compound	system	theory	remark	result
CH3CH2OH* dissociation into CH2CH2OH* + H* on the Ir(111) surface at an acac coverage of 3.1 nm⁻²	1.61 nm² cell, acac: acetylacetonate	rev-vdW-DF2	this method missed its lab check on clean surfaces' barriers; the layer has a lower arrangement that the search missed; the layer rearranges into a higher form than its reference, and a lower one may exist; the search may have missed a lower arrangement of the layer	transition-state energy relative to the adsorbed reactant 1.12 eV; apparent activation barrier, referenced to the gas-phase reactant 0.64 eV
*Rh(CH2CHCH2) → *Rh(CH2CHCH) + *H over Rh(100)	-	RPBE//rev-vdW-DF2	-	transition-state energy relative to the adsorbed reactant 0.38 eV
H2O* dissociation to OH* + H* on PF3/Mo(110) with 3.6 PF3 species/nm²	1.12 nm² of surface per periodic cell	rev-vdW-DF2	this method missed its lab check on clean surfaces' barriers	transition-state energy relative to the adsorbed reactant 0.49 eV; reverse Ea relative to isolated adsorbed products 1.72 eV; transition-state energy relative to that on the clean surface, both referenced to the gas phase -0.24 eV
the reaction Hf(NH3)Cp2Cl2* → Hf(HCl)(NH2)Cp2Cl* on Hf/N-terminated HfN(100)	-	r²SCAN+rVV10//rev-vdW-DF2	the same calculation in rev-vdW-DF2 missed its lab check; the barrier may be far too high, as the path may not begin at the reactant's lowest pose; only an estimate, as no saddle converged	transition-state energy relative to the adsorbed reactant 2.18 eV
reaction SiCl4* → SiCl3* + Cl* on Si-terminated C54-TiSi2(111) precovered with 3.3 (Cp) per nm²	1.82 nm² of surface per periodic cell	RPBE//rev-vdW-DF2	the reactant is unbound in this method, so this means little	transition-state energy relative to the adsorbed reactant 1.93 eV
*AlClI → *AlCl + *I on Ni2Al3(10-11) (Al-terminated)	-	optB88-vdW//rev-vdW-DF2	the same calculation in rev-vdW-DF2 missed its lab check	transition-state energy relative to the adsorbed reactant 0.17 eV
the reaction Al(C2H5)(acac)* → Al(C2H5)* + acac* on Al/Cu-terminated η2-CuAl(001) (axes b < c < a)	acac: acetylacetonate	rev-vdW-DF2	this method missed its lab check	transition-state energy relative to the adsorbed reactant 1.78 eV
surface reaction RuH2(PF3)4_ads → RuH(PF3)4_ads + H_ads on Ru(0001) with 7.5 × 10¹⁴ cm⁻² of preadsorbed O	1.59 nm² of surface per periodic cell	rev-vdW-DF2	this method missed its lab check on clean surfaces' barriers; an adsorbed state may be short-lived; it may split as it lands	transition-state energy relative to the adsorbed reactant 0.53 eV